| Crystal | Symmetry | Functional | Enthalpy of formation [eV atom⁻¹] |
|---|---|---|---|
| Ag2NaAsSe4 | I-4 | HSE06 | -0.33 |